{"formula": "alpha-aluminum(III) oxide", "sg": "#167", "case": "Ga_Al–Si_Al pair, charge 0, spin 1/2, about C3 symmetry", "xc": "r²SCAN on HSE06 geometries", "remark": "this charge is never the stable one", "net spin on all the Al atoms [electrons]": 0.03, "net spin on all the Ga atoms [electrons]": 0.44, "net spin on all the O atoms [electrons]": 0.53, "net spin on all the Si atoms [electrons]": 0.00}
{"formula": "N* on clean WC(0001) (W termination)", "case": "coverage 1.14 per nm²", "xc": "RPBE", "remark": "the same calculation in r2SCAN+rVV10 missed its lab check", "adsorption energy (negative if bound) [eV]": -6.69, "adsorption energy (against half a free N2 molecule) [eV]": -1.63}